Calculated properties

* Pb<sub>3</sub>SnS<sub>3</sub>Se in R3m, rhombohedral, (11-20)-oriented surface, 8.4 Å thick film: HISS+SOC ionization potential 5.0 eV
* W<sub>3</sub>MoS<sub>8</sub> in Pm, monoclinic, 2D slab, 1-layer slab: r²SCAN+rVV10 ionization potential 6.0 eV
* Cs<sub>2</sub>Li<sub>3</sub>At<sub>5</sub> in C2/m, monoclinic, (010)-oriented surface, 9.6 Å thick film: TASK ionization potential 5.7 eV
* Pb2CdO2I2 in C2/m, sheet, 1 layer: DFT (LDA) ionization potential 5.8 eV
* MgPb<sub>2</sub>Se<sub>3</sub> in P-3m1, trigonal, (10-10)-oriented surface, 10.8 Å thick film: WC ionization potential 4.4 eV
* Cd<sub>4</sub>HgO<sub>5</sub> in C2/m, monoclinic, (100)-oriented surface, 4.8 Å thick film: DFT-HSE06 ionization potential 5.2 eV
* Zr<sub>3</sub>Se<sub>4</sub>Te<sub>2</sub> in C2/m, monoclinic, 2D slab, 2-layer: MS1 ionization potential 5.1 eV
* Zn<sub>5</sub>S<sub>2</sub>SeTe<sub>2</sub> in R3m, rhombohedral, (11-20)-oriented surface, 4.0 Å thick film: DFT-r2SCAN ionization potential 6.0 eV
* NiBiO<sub>4</sub> in I4<sub>1</sub>md, tetragonal, (110)-oriented surface, 9.5 Å thick film: DFT-r2SCAN ionization potential 6.9 eV
* Sc<sub>2</sub>PBi in R-3m, rhombohedral, (11-20)-oriented surface, 3.8 Å thick film: BEEF-vdW ionization potential 4.8 eV
* YSI, 2D slab: SCAN+rVV10 ionization potential 7.0 eV
* K2CdO2 in Pbcn, (010) surface, 9.2 Å film: DFT (LDA) ionization potential 3.4 eV